First-principles data

RPBE//r2SCAN+rVV10 run on (111)-oriented germanium in which every top surface atom carries one H atom, etch step (*Ge)SiH2Cl + HF(g) → *GeH + SiH2ClF(g) (HF breaking the last Si-Ge back bond), 1.25 nm² cell (remark: r2SCAN+rVV10 missed its lab check on barriers) finished: forward barrier from the adsorbed state = 1.57 eV, ΔE‡ measured from the separated reactants = 1.52 eV, reverse barrier from the adsorbed products = 2.46 eV